Computed values

When W2RhIr9 in P4/mmm is calculated with DFT-r2SCAN, the colour CIELAB (L*) is 86, the colour CIELAB (a*) is 0.00, the colour CIELAB (b*) is 2 and the colour CIELAB (C*) is 2.
We ran DFT-r2SCAN on tetragonal Ca2Ni4InSi3 in #115 and found that its colour CIELAB (L*) is 79, its colour CIELAB (a*) is -1, its colour CIELAB (b*) is 5 and its colour CIELAB (C*) is 6.
When LaAu4Zn2Al in R-3m is calculated with DFT-r2SCAN, the colour CIELAB (L*) is 85, the colour CIELAB (a*) is -2, the colour CIELAB (b*) is 3 and the colour CIELAB (C*) is 3.
When orthorhombic BaSrAg4 in #71 is calculated with DFT-r2SCAN, the colour CIELAB (L*) is 83, the colour CIELAB (a*) is -3, the colour CIELAB (b*) is 6 and the colour CIELAB (C*) is 7.
We ran DFT-r2SCAN on cubic Zr2TiAl in #225 and found that its colour CIELAB (L*) is 77, its colour CIELAB (a*) is -2, its colour CIELAB (b*) is -1 and its colour CIELAB (C*) is 2.
We ran DFT-r2SCAN on TiP-type zirconium monoarsenide in #194 and found that its colour CIELAB (L*) is 74, its colour CIELAB (a*) is 4, its colour CIELAB (b*) is 8 and its colour CIELAB (C*) is 9.
When hexagonal Mg3Al5 in #194 is calculated with DFT-r2SCAN, the colour CIELAB (L*) is 93, the colour CIELAB (a*) is 1, the colour CIELAB (b*) is 0.00 and the colour CIELAB (C*) is 1.
When hexagonal Zr3Ni2PdAl3 in #189 is calculated with DFT-r2SCAN, the colour CIELAB (L*) is 81, the colour CIELAB (a*) is -1, the colour CIELAB (b*) is 2 and the colour CIELAB (C*) is 2.
We ran DFT-r2SCAN on rhombohedral DyNi3Al9 in #155 and found that its colour CIELAB (L*) is 77, its colour CIELAB (a*) is -1, its colour CIELAB (b*) is -4 and its colour CIELAB (C*) is 4.
We ran DFT-r2SCAN on tetragonal Ni9Ga2Sn in #123 and found that its colour CIELAB (L*) is 86, its colour CIELAB (a*) is -4, its colour CIELAB (b*) is 8 and its colour CIELAB (C*) is 9.
We ran DFT-r2SCAN on tetragonal SrRhGeSi2 in #107 and found that its colour CIELAB (L*) is 78, its colour CIELAB (a*) is 6, its colour CIELAB (b*) is 8 and its colour CIELAB (C*) is 10.
When cubic TiRhCuIn in #216 is calculated with DFT-r2SCAN, the colour CIELAB (L*) is 76, the colour CIELAB (a*) is 2, the colour CIELAB (b*) is 2 and the colour CIELAB (C*) is 3.
We ran DFT-r2SCAN on orthorhombic BaPt5Ge2 in #71 and found that its colour CIELAB (L*) is 79, its colour CIELAB (a*) is -1, its colour CIELAB (b*) is 3 and its colour CIELAB (C*) is 3.
When orthorhombic Sc2ZrRh3 in #65 is calculated with DFT-r2SCAN, the colour CIELAB (L*) is 70, the colour CIELAB (a*) is 6, the colour CIELAB (b*) is 11 and the colour CIELAB (C*) is 13.
When hexagonal Hf6CoGe2 in #189 is calculated with DFT-r2SCAN, the colour CIELAB (L*) is 77, the colour CIELAB (a*) is 2, the colour CIELAB (b*) is 2 and the colour CIELAB (C*) is 3.
When tetragonal SrYS2 in #123 is calculated with DFT-r2SCAN, the colour CIELAB (L*) is 46, the colour CIELAB (a*) is 35, the colour CIELAB (b*) is 38 and the colour CIELAB (C*) is 52.
We ran DFT-r2SCAN on Y4PdAg2Al in R-3m and found that its colour CIELAB (L*) is 71, its colour CIELAB (a*) is 3, its colour CIELAB (b*) is 0.00 and its colour CIELAB (C*) is 3.
When YScMgIn in F-43m is calculated with DFT-r2SCAN, the colour CIELAB (L*) is 78, the colour CIELAB (a*) is 0.00, the colour CIELAB (b*) is 3 and the colour CIELAB (C*) is 3.
When orthorhombic TiCuGaAl in #47 is calculated with DFT-r2SCAN, the colour CIELAB (L*) is 74, the colour CIELAB (a*) is -2, the colour CIELAB (b*) is 1 and the colour CIELAB (C*) is 2.
We ran DFT-r2SCAN on orthorhombic Tm2ReC2 in #62 and found that its colour CIELAB (L*) is 71, its colour CIELAB (a*) is 2, its colour CIELAB (b*) is -1 and its colour CIELAB (C*) is 2.
When Ag3Ti3S8 in R-3m is calculated with DFT-r2SCAN, the colour CIELAB (L*) is 67, the colour CIELAB (a*) is -6, the colour CIELAB (b*) is 9 and the colour CIELAB (C*) is 11.
When tetragonal HoRu2Si2 in #139 is calculated with DFT-r2SCAN, the colour CIELAB (L*) is 74, the colour CIELAB (a*) is -3, the colour CIELAB (b*) is 7 and the colour CIELAB (C*) is 8.
When tetragonal YMg4Rh2 in #136 is calculated with DFT-r2SCAN, the colour CIELAB (L*) is 83, the colour CIELAB (a*) is 1, the colour CIELAB (b*) is 2 and the colour CIELAB (C*) is 3.
We ran DFT-r2SCAN on tetragonal TiCo2Zn in #123 and found that its colour CIELAB (L*) is 79, its colour CIELAB (a*) is 2, its colour CIELAB (b*) is 3 and its colour CIELAB (C*) is 4.
We ran DFT-r2SCAN on tetragonal Ti4MnPd in #123 and found that its colour CIELAB (L*) is 79, its colour CIELAB (a*) is 0.00, its colour CIELAB (b*) is 5 and its colour CIELAB (C*) is 5.
We ran DFT-r2SCAN on rhombohedral AgTi3Se6 in #148 and found that its colour CIELAB (L*) is 61, its colour CIELAB (a*) is 8, its colour CIELAB (b*) is 0.00 and its colour CIELAB (C*) is 8.
When cubic YPdAuIn in #216 is calculated with DFT-r2SCAN, the colour CIELAB (L*) is 84, the colour CIELAB (a*) is -3, the colour CIELAB (b*) is 37 and the colour CIELAB (C*) is 38.
We ran DFT-r2SCAN on trigonal ZnNb6S8 in #147 and found that its colour CIELAB (L*) is 72, its colour CIELAB (a*) is -3, its colour CIELAB (b*) is 0.00 and its colour CIELAB (C*) is 3.
We ran DFT-r2SCAN on cubic HfCo4Al in #216 and found that its colour CIELAB (L*) is 78, its colour CIELAB (a*) is 2, its colour CIELAB (b*) is 1 and its colour CIELAB (C*) is 2.
We ran DFT-r2SCAN on orthorhombic Ba4AuN in #63 and found that its colour CIELAB (L*) is 60, its colour CIELAB (a*) is -13, its colour CIELAB (b*) is 0.00 and its colour CIELAB (C*) is 13.
When orthorhombic Y2Co2Zn in #71 is calculated with DFT-r2SCAN, the colour CIELAB (L*) is 77, the colour CIELAB (a*) is 2, the colour CIELAB (b*) is -1 and the colour CIELAB (C*) is 3.
We ran DFT-r2SCAN on rhombohedral La3Ag2Al7 in #166 and found that its colour CIELAB (L*) is 83, its colour CIELAB (a*) is -1, its colour CIELAB (b*) is 2 and its colour CIELAB (C*) is 2.